Simulation summary

1. 4H-silicon carbide, C–C defect pair (C_i–C_i), 4H, q = +1, S = 1/2, approx. Cs point group: DD-PBE0 on HSE06 geometries total spin population on the C atoms 0.78 electrons, total spin population on the Si atoms 0.22 electrons